Simulation summary

Calculations on Al2IBr [C2/m] with PET-OMAD-S+D3(BJ) (machine-learned potential) yield a lowest optical phonon at the zone centre (negative if imaginary) of 23.05 cm⁻¹.
With PET-OMAD-S (machine-learned potential), we obtain for cubic NbMo intermetallic [Pm-3m] (uniaxial strain ∥ [110]: -2%) a lowest optical phonon at the zone centre (negative if imaginary) of 246.7 cm⁻¹.
With r2SCAN meta-GGA, we obtain for tetragonal ScSb (scandium antimonide) [P4/mmm] a lowest optical phonon at the zone centre (negative if imaginary) of 108.8 cm⁻¹.
Calculations on Ti7Cr6 [R-3m] with SevenNet-l3i5 (machine-learned potential) yield a lowest optical phonon at the zone centre (negative if imaginary) of 75.89 cm⁻¹.
With PET-OMat-S (machine-learned potential), we obtain for monoclinic Zr4IrPdP2 (zirconium iridium palladium phosphide) [Pm] a lowest optical phonon at the zone centre (negative if imaginary) of 87.64 cm⁻¹.
With rVV10, we obtain for rhombohedral CBrN [R3m] a lowest optical phonon at the zone centre (negative if imaginary) of 137.5 cm⁻¹.
Calculations on tetragonal CoPd4Zn intermetallic [P4/mmm] with DFT (PBEsol) yield a lowest optical phonon at the zone centre (negative if imaginary) of 86.53 cm⁻¹.
With SevenNet-0 (machine-learned potential), we obtain for rhombohedral Ag3SO3F3 [R3] a lowest optical phonon at the zone centre (negative if imaginary) of 15.81 cm⁻¹.